Calculated properties

- GaS2 [No. 2]: r²SCAN+rVV10 mean phonon frequency ⟨ω⟩ for Ga atoms 177 cm-1, mean phonon frequency ⟨ω⟩ for S atoms 254 cm-1
- Bi2FeSnO6 [No. 14]: r²SCAN+U mean phonon frequency ⟨ω⟩ for Bi atoms 99 cm-1, mean phonon frequency ⟨ω⟩ for Fe atoms 186 cm-1, mean phonon frequency ⟨ω⟩ for Sn atoms 207 cm-1, mean phonon frequency ⟨ω⟩ for O atoms 368 cm-1
- Ag2GeS3 [No. 44]: r²SCAN mean phonon frequency ⟨ω⟩ for Ag atoms 65 cm-1, mean phonon frequency ⟨ω⟩ for Ge atoms 191 cm-1, mean phonon frequency ⟨ω⟩ for S atoms 245 cm-1
- CrSiF6·4H2O [P21/c]: r²SCAN+U+rVV10 mean phonon frequency ⟨ω⟩ for Cr atoms 225 cm-1, mean phonon frequency ⟨ω⟩ for H atoms 1696 cm-1, mean phonon frequency ⟨ω⟩ for Si atoms 557 cm-1, mean phonon frequency ⟨ω⟩ for O atoms 431 cm-1, mean phonon frequency ⟨ω⟩ for F atoms 341 cm-1
- SrZr3O4F6 [No. 225]: r²SCAN mean phonon frequency ⟨ω⟩ for Sr atoms 110 cm-1, mean phonon frequency ⟨ω⟩ for Zr atoms 245 cm-1, mean phonon frequency ⟨ω⟩ for O atoms 482 cm-1, mean phonon frequency ⟨ω⟩ for F atoms 297 cm-1
- Bi4MgTe7 [P-3m1]: r²SCAN+rVV10 mean phonon frequency ⟨ω⟩ for Bi atoms 70 cm-1, mean phonon frequency ⟨ω⟩ for Mg atoms 169 cm-1, mean phonon frequency ⟨ω⟩ for Te atoms 91 cm-1
- Eu2IrGa3 [P63/mmc]: r²SCAN mean phonon frequency ⟨ω⟩ for Eu atoms 91 cm-1, mean phonon frequency ⟨ω⟩ for Ir atoms 97 cm-1, mean phonon frequency ⟨ω⟩ for Ga atoms 146 cm-1
- Ba2TeSe [R-3m]: r²SCAN+rVV10 mean phonon frequency ⟨ω⟩ for Ba atoms 84 cm-1, mean phonon frequency ⟨ω⟩ for Te atoms 86 cm-1, mean phonon frequency ⟨ω⟩ for Se atoms 104 cm-1
- FeSb2 [No. 58]: r²SCAN mean phonon frequency ⟨ω⟩ for Fe atoms 217 cm-1, mean phonon frequency ⟨ω⟩ for Sb atoms 126 cm-1
- Ba2GaSnP [No. 11]: r²SCAN+rVV10 mean phonon frequency ⟨ω⟩ for Ba atoms 79 cm-1, mean phonon frequency ⟨ω⟩ for Ga atoms 142 cm-1, mean phonon frequency ⟨ω⟩ for Sn atoms 93 cm-1, mean phonon frequency ⟨ω⟩ for P atoms 225 cm-1
- SrMnSn [No. 129]: r²SCAN mean phonon frequency ⟨ω⟩ for Sr atoms 104 cm-1, mean phonon frequency ⟨ω⟩ for Mn atoms 144 cm-1, mean phonon frequency ⟨ω⟩ for Sn atoms 108 cm-1
- AgZnTe2 [No. 122]: r²SCAN+rVV10 mean phonon frequency ⟨ω⟩ for Ag atoms 94 cm-1, mean phonon frequency ⟨ω⟩ for Zn atoms 135 cm-1, mean phonon frequency ⟨ω⟩ for Te atoms 105 cm-1
- C4H12N2NiO6S2 [No. 14]: r²SCAN+rVV10 mean phonon frequency ⟨ω⟩ for N atoms 677 cm-1, mean phonon frequency ⟨ω⟩ for H atoms 1735 cm-1, mean phonon frequency ⟨ω⟩ for Ni atoms 206 cm-1, mean phonon frequency ⟨ω⟩ for C atoms 823 cm-1, mean phonon frequency ⟨ω⟩ for O atoms 491 cm-1, mean phonon frequency ⟨ω⟩ for S atoms 651 cm-1
- Ni2HfSb [P63/mmc]: r²SCAN mean phonon frequency ⟨ω⟩ for Ni atoms 168 cm-1, mean phonon frequency ⟨ω⟩ for Hf atoms 109 cm-1, mean phonon frequency ⟨ω⟩ for Sb atoms 150 cm-1
- Ba2AgO2F [No. 166]: r²SCAN mean phonon frequency ⟨ω⟩ for Ag atoms 105 cm-1, mean phonon frequency ⟨ω⟩ for Ba atoms 96 cm-1, mean phonon frequency ⟨ω⟩ for O atoms 355 cm-1, mean phonon frequency ⟨ω⟩ for F atoms 154 cm-1
- Sr2GaNbO6 [No. 12]: r²SCAN mean phonon frequency ⟨ω⟩ for Sr atoms 128 cm-1, mean phonon frequency ⟨ω⟩ for Ga atoms 237 cm-1, mean phonon frequency ⟨ω⟩ for Nb atoms 269 cm-1, mean phonon frequency ⟨ω⟩ for O atoms 407 cm-1